Computed values

Ta2NbN3 [P63/mmc]
functional: PBEsol
density of states within about 0.4 eV of the Fermi level: 0.268 states/eV per atom
shear modulus (Hill average): 213.4 GPa
Young's modulus (Hill average): 530.8 GPa
elastic constant C11: 541.4 GPa
elastic constant C12: 276.0 GPa
elastic constant C13: 163.7 GPa

baddeleyite-type TiO2 [P21/c], -1.5% biaxial strain in the (001) plane
functional: PET-MAD-S 1.6 (machine-learned potential)
lowest optical phonon at the zone centre (negative if imaginary): 127.2 cm⁻¹